Simulation summary

hybrid DFT (HSE06) predicts that O4SnZr (space group Cmmm) has a calculated Eg (direct) of 3.670 eV.
DFT (r2SCAN) gives Fe2MnNi6Pt3 (space group Pmm2) a magnetic moment of 1.32 Bohr magnetons per atom.